{"formula": "TaC", "sg": "No. 194", "xc": "DFT (LDA)", "average DOS within approximately ±0.2 eV of the Fermi level [states/eV per atom]": 0.405, "average Fermi velocity [10⁵ m/s]": 6.463}
{"formula": "L12 Fe3Ni", "sg": "Pm-3m", "case": "-1.2% biaxial strain in the (111) plane", "xc": "DFT-PBE", "average DOS within approximately ±0.2 eV of the Fermi level [states/eV per atom]": 1.400, "spin polarization near EF [%]": 22.81, "maximum local spin moment [Bohr magnetons]": 1.762}
{"formula": "Mo2ReS6", "case": "sheet", "xc": "rSCAN", "average DOS within approximately ±0.2 eV of the Fermi level [states/eV per atom]": 0.439}
{"formula": "rhombohedral Sb", "case": "[11-20] axis strained uniaxially by +2%", "xc": "DFT-PBEsol", "remark": "doubtful: the average over energy may be far from the value at the Fermi level itself, and can even change the other way", "average DOS within approximately ±0.2 eV of the Fermi level [states/eV per atom]": 0.078}
{"formula": "MgLi", "sg": "No. 221", "case": "constrained to the MgAu lattice", "xc": "DFT-PBEsol", "average DOS within approximately ±0.2 eV of the Fermi level [states/eV per atom]": 0.386, "average Fermi velocity [10⁵ m/s]": 9.074}
{"formula": "TaWO4", "sg": "No. 119", "xc": "DFT-PBEsol", "average DOS within approximately ±0.2 eV of the Fermi level [states/eV per atom]": 0.224, "arithmetic mean of the Voigt and Reuss shear moduli [GPa]": 112.6, "E_VRH [GPa]": 289.5, "C11 [GPa]": 781.1, "C12 [GPa]": 99.54, "C13 [GPa]": 34.01}
{"formula": "Sr2PbSnO6", "sg": "No. 123", "xc": "DFT-PBE", "remark": "doubtful", "average DOS within approximately ±0.2 eV of the Fermi level [states/eV per atom]": 0.010}
{"formula": "Pd2RuNiGe2", "sg": "P-6m2", "xc": "optB86b-vdW", "average DOS within approximately ±0.2 eV of the Fermi level [states/eV per atom]": 0.557}